r2SCAN on HSE06 geometries run on monoclinic hafnium oxide [P2₁/c], La_Hf-W_Hf complex, charge -2, spin 3/2, about C1 symmetry, nucleus: Hf with 7 O at 2.04 to 2.23 Å, 3.35 Å from the atom with the most spin finished: net spin within the atom's Voronoi cell = 0.010 electrons
PBEsol on HSE06 geometries run on HfZrO₄ (HZO) [Pc], C_O-Mg_Hf complex, polar orthorhombic phase, Hf and Zr in alternate (001) planes, charge -1, spin 1/2, on the O site with 2 Hf and 1 Zr at a mean 2.11 Å, about C1 symmetry, nucleus: Hf with 6 O at 2.10 to 2.38 Å and 1 C at 2.21 Å, 2.21 Å from the atom with the most spin finished: net spin within the atom's Voronoi cell = 0.058 electrons